At the GGA-PBEsol level, Sc₂Ba₂O₅ [Pbam, No. 55] (at 4 GPa) shows a calculated energy gap of 2.82 eV.
According to PBEsol+DMFT, Ag2CoSiTe4 [I-42m] (+2.4% biaxial strain in the (001) plane) has a calculated energy gap of 0.00 eV.